{"formula": "amorphous SiO2 with a surface OH concentration of 4.1 × 10¹⁴ cm⁻²", "case": "etch step (*O)2Si(OH)2 + H2O(g) → (*O)Si(OH)3 + *OH (H2O breaking the Si-O back bond; once the site has reacted with 1 H2O), at the Si that starts bonded to O at 1.62, O at 1.63, O at 1.63 and O at 1.64 Å, whose 1.63 Å bond breaks, 1.45 nm² cell", "xc": "r2SCAN+rVV10", "remark": "not checked against measurements; one patch of a glass that a learned potential made; one site of one small amorphous model; the surface is metastable, as it has a lower form", "energy change on adsorption of the intact reactant (negative if bound) [eV]": -0.80, "reaction energy ΔEr (product relative to isolated reactants) [eV]": -0.46, "reaction energy from separated reactants to product at the most favorable site found [eV]": -0.57}
{"formula": "Si(110) with H termination away from the reaction site", "case": "reaction SiH3Cl(g) → SiH2Cl* + H* (dissociative adsorption) at two top atoms that surface each other across a trough (bare Si and bare Si), 1.25 nm² cell", "xc": "r2SCAN+rVV10", "remark": "not checked against measurements", "energy of adsorption before reaction, with negative values for bound states [eV]": -0.24, "ΔE_rxn from the separated reactants to the product [eV]": -2.42}